Simulation summary

Al1 In1 O3 [No. 160], ε_biax = -2% in the (11-20) plane
functional: AM05
average electron effective mass: 0.26 m_e

O3-NaCoO2
functional: GGA-PBEsol
remark: doubtful
average electron effective mass: 1.06 m_e

Al1 Ga1 In1 Sc1 Se6 [No. 146]
functional: GGA-PBE
average electron effective mass: 0.12 m_e

Mo1 Se1 Te1 [No. 6]
functional: rev-vdW-DF2
remark: doubtful
average electron effective mass: 0.60 m_e

Cd1 Se2 Te2 Zn3 [No. 6]
functional: r²SCAN
average electron effective mass: 0.11 m_e

HgZn7SeTe7 [Pm], -1% uniaxial strain along [001]
functional: GGA-PBE
average electron effective mass: 0.07 m_e

O9 Pb3 Ti2 Zr1 [No. 25], ε_biax = +2% in the (100) plane
functional: GGA-PBEsol
remark: doubtful
average electron effective mass: 1.16 m_e

Al3 As2 Sb1 [No. 119], -1.5% strain applied along the [001] axis
functional: PBE+D3(BJ)
remark: doubtful
average electron effective mass: 0.16 m_e

ilmenite-type MnGeO3 [R-3], +2% uniaxial strain along [0001], other dimensions held
functional: GGA-PBEsol
average electron effective mass: 0.30 m_e

Mg1 Nb1 O6 Ta1 [No. 113]
functional: r²SCAN
average electron effective mass: 1.87 m_e

Hf2TiS6, sheet, on the lattice of Hf2ZrS6
functional: GGA-PBEsol
average electron effective mass: 0.52 m_e

RbAgBr2 [P-3m1]
functional: GGA-PBE
average electron effective mass: 0.30 m_e

Cs2 F6 Pd1 [No. 225], ε = +2% along [111], all other strain components zero
functional: WC
average electron effective mass: 4.18 m_e

Br2 Ca4 N1 Sb1 [No. 119]
functional: optB86b-vdW
average electron effective mass: 0.42 m_e

ZB InP
functional: GGA-PBE
average electron effective mass: 0.04 m_e
measured: electron mass = 0.077 m_e (zincblende, 300 K)

Cd1 Mn1 Se1 Te1 [No. 160], ferromagnetic order
functional: r²SCAN
average electron effective mass: 0.10 m_e

wurtzite CdSe [No. 186]
functional: r²SCAN
average electron effective mass: 0.10 m_e
measured: electron mass = 0.13 m_e (wurtzite, 300 K)

SnSi4C5 [I-4m2], +5.4% shear strain between [100] and [001]
functional: GFN1-xTB (tight binding)
average electron effective mass: 0.47 m_e

NaNF6 [Fm-3m]
functional: GLLB-SC
average electron effective mass: 2.23 m_e

Al1 Ga3 In1 N8 Y3 [No. 6]
functional: GGA-PBE
average electron effective mass: 0.22 m_e

Al3 O6 Y1 [No. 146]
functional: mBJ
average electron effective mass: 0.59 m_e

Li2NbBiO6 [R3], -1.5% biaxial strain in the (0001) plane, other dimensions held
functional: GGA-PBE
average electron effective mass: 0.65 m_e

Cd1 Te2 Zn1 [No. 156]
functional: r²SCAN
average electron effective mass: 0.12 m_e

Al1 As1 Ga1 P1 [No. 8], +1.5% strain applied along the [100] axis
functional: LAK
average electron effective mass: 0.41 m_e